With r2SCAN, we obtain for the (100) facet of HfTi2N2 (Immm, #71) (7.7 Å film) a WF of 3.29 eV.
Calculations on the (10-10) facet of In2AlPAs2 (P-3m1, #164) (10.0 Å film) with r2SCAN yield a WF of 4.43 eV.
With WC, we obtain for the (100) facet of CoGa2 (I4/mmm, #139) (4.0 Å film) a WF of 4.45 eV.
With HSE12s, we obtain for the (110) facet of Cs2TlMnCl6 (Fm-3m, #225) (14.9 Å film) (remark: doubtful: this k-mesh is coarse for a metal) a WF of 6.25 eV.
With r2SCAN, we obtain for the (001) facet of K2NbCl2Br4 (C2/m, #12) (11.8 Å film) a WF of 4.24 eV.
Calculations on the (110) facet of VMo (Fd-3m, #227) (12.9 Å film) with r2SCAN yield a WF of 4.69 eV.
Calculations on the (11-20) facet of Y3Sb2Se (P-3m1, #164) (6.4 Å film) with r2SCAN yield a WF of 3.53 eV.
Calculations on the (101) facet of BaLa4 (I4/mmm, #139) (7.3 Å film) with r2SCAN yield a WF of 2.66 eV.
With rMS-RPBEl, we obtain for the (100) facet of La2Al2Ge (Cmcm, #63) (4.1 Å film) (remark: doubtful: the cells may differ in a second way, such as a distortion that only some of them made, so their differences needn't come from the stated change) a WF of 2.89 eV.
With PBEsol, we obtain for the (100) surface of CoPTe (P21/c) (11.5 Å film) a WF of 4.75 eV.
With v2-sregTM, we obtain for a (110)-oriented slab of MgScRhPd (about 11 Å thick) a WF of 4.10 eV.
With r2SCAN, we obtain for lead on the bismuth site (PbBi) in a sheet of GeBiSbTe4 (1 in 4) (remark: doubtful: the k-mesh, or the interpolation on it, may be too coarse) a WF of 5.25 eV.
Calculations on the (11-20) facet of CsMoTeO6 (P312, #149) (8.0 Å film) with r2SCAN yield a WF of 5.81 eV.
With HSE06, we obtain for the (100) facet of Sn5Se5S (C2/m, #12) (6.1 Å film) (remark: doubtful) a WF of 4.81 eV.
Calculations on the (110) surface of Ba2YMoO6 (Fm-3m) (8.8 Å film) with r2SCAN yield a WF of 2.87 eV.
With WC, we obtain for the (101) surface of MoRh3Zn2 (P4/mmm) (5.4 Å film) a WF of 4.30 eV.
Calculations on the (001) surface of ZrAg4 (Immm) (7.3 Å film) with PBEsol yield a WF of 3.55 eV.
With LDA, we obtain for a neutral sulfur-site vacancy (VS) (next to 1 Ni) in a sheet of NiTa2S6 (27-atom cell) a WF of 5.58 eV.
Calculations on the (100) surface of CaPt2GeSi (P4/nmm) (8.5 Å film) with r2SCAN yield a WF of 4.21 eV.
Calculations on the (001) facet of WPt8 (I4/mmm, #139) (7.8 Å film) with r2SCAN yield a WF of 5.49 eV.
With r2SCAN, we obtain for the (10-10) facet of Sc3Ru2PdIn3 (P-62m, #189) (19.8 Å film) a WF of 3.79 eV.
With PBEsol, we obtain for the (001) surface of Au8Cu (I4/mmm) (5.9 Å film) a WF of 5.14 eV.
With HSE06, we obtain for the (110) facet of CaY2Pd (P4/mmm, #123) (5.0 Å film) a WF of 2.85 eV.
With PBEsol, we obtain for a (010)-oriented slab of SrLa5Ag6 (about 8 Å thick ({110} on the underlying cubic axes)) a WF of 2.99 eV.